Simulation summary

| Formula | Space group | Method | Result |
|---|---|---|---|
| Ge13 Si1 | R3m, rhombohedral | DFT (PBEsol) | isotropic shear modulus μ (Hill approximation) 47.88 GPa; E_VRH 116.6 GPa; elastic stiffness coefficient c11 137.8 GPa; elastic stiffness coefficient c12 37.10 GPa; elastic stiffness coefficient c13 30.86 GPa |
| ordered Hf0.5Zr0.5Cl4 | P2, monoclinic | PET-OMat-S+D3(BJ) (machine-learned potential) | isotropic shear modulus μ (Hill approximation) 6.08 GPa; E_VRH 15.47 GPa; highest Γ-point phonon frequency of the simulation cell 392.7 cm^-1 |
| TiPtSi2 | Pmn21 | PET-OMat-S (machine-learned potential) | isotropic shear modulus μ (Hill approximation) 52.62 GPa; E_VRH 142.3 GPa |
| Al1 Ga1 Sc2 Se6 | R3, rhombohedral | PET-OMAD-S (machine-learned potential) | isotropic shear modulus μ (Hill approximation) 27.23 GPa; E_VRH 72.49 GPa; elastic stiffness coefficient c11 109.5 GPa; elastic stiffness coefficient c12 53.89 GPa; elastic stiffness coefficient c13 52.05 GPa; elastic stiffness coefficient c33 108.8 GPa |